Computed values

r2SCAN meta-GGA run on NaHf2Pd2 (I4/mmm), NSP calculation finished: density = 9.83 g/cm³, cohesive energy = 4.83 eV/atom, states at Fermi level = 0.47 per eV per atom
r2SCAN meta-GGA run on CaInCl3 (Cmcm) finished: density = 3.04 g/cm³, energy above competing phases = 0 meV/atom, cohesive energy = 3.71 eV/atom
r²SCAN+rVV10 run on ThGa2 (I4_1/amd) finished: density = 9.37 g/cm³, energy above competing phases = -102 meV/atom, cohesive energy = 4.89 eV/atom, states at Fermi level = 0.12 per eV per atom
r²SCAN+rVV10 run on ThZr3Sb (I4/mmm), no spin finished: density = 8.13 g/cm³, cohesive energy = 5.90 eV/atom, states at Fermi level = 0.79 per eV per atom
r2SCAN meta-GGA run on UPt3 (Pm-3m) finished: density = 19.10 g/cm³, energy above competing phases = 11 meV/atom, cohesive energy = 6.50 eV/atom, states at Fermi level = 1.03 per eV per atom [experiment: UPt3 (hexagonal, P63/mmc): density 19.4 g/cm³]
r2SCAN meta-GGA run on Dy6Ni16Si7 (Fm-3m) finished: density = 8.42 g/cm³, energy above competing phases = 209 meV/atom, states at Fermi level = 0.56 per eV per atom
r²SCAN+rVV10 run on K2Cu2Te5 (Cmcm) finished: density = 5.37 g/cm³, energy above competing phases = 7 meV/atom, cohesive energy = 3.02 eV/atom, states at Fermi level = 0.07 per eV per atom
r2SCAN meta-GGA run on InSnO2(BO3) (Cmc2_1) finished: density = 5.80 g/cm³, energy above competing phases = 164 meV/atom, cohesive energy = 5.22 eV/atom